Calculated properties

Compound & Case & Theory & Remark & Bond dissociation energy at 0 K [eV] \\
\hline
gas-phase Zn(GeH$_{3}$)Cl fragmenting into Zn(GeH$_{3}$) and atomic chlorine & - & r²SCAN-D4//ωB97X-D3(BJ) & not checked against measurements & 4.53 \\
gas-phase dissociation GeH2Et2 → GeHEt2 + H & - & CCSD(T)//ωB97X-D3(BJ) & not checked against measurements & 3.64 \\
reaction V(OH)$_{4}$(g) → V(OH)$_{3}$(g) + OH(g) & - & r²SCAN-D4//ωB97X-D3(BJ) & not checked against measurements & 4.18 \\
the gas-phase dissociation CFClBr → CClBr + F & - & ωB97M-V//ωB97X-D3(BJ) & not checked against measurements & 4.20 \\
the gas-phase dissociation EtCp → C7H8 (SMILES CCC1=CC=C[C]1) + H & parent molecule: ethylcyclopentadienyl radical & ωB97M-V//ωB97X-D3(BJ) & not checked against measurements & 4.90 \\
gas-phase PO$_{2}$Cl fragmenting into PO$_{2}$ and atomic chlorine & - & PBE0-D3(BJ)//ωB97X-D3(BJ) & not checked against measurements & 3.48 \\
the gas-phase dissociation butyrolactone → C4H5O2 (SMILES O=C1[CH]CCO1) + H & parent molecule: γ-butyrolactone & r²SCAN-D4//ωB97X-D3(BJ) & not checked against measurements & 3.75 \\
the gas-phase dissociation mmp → CH3OCH2C(O)CH3 + CH3 & parent molecule: 1-methoxy-2-methyl-2-propoxyl radical & PBE0-D3(BJ)//ωB97X-D3(BJ) & not checked against measurements & 0.33 \\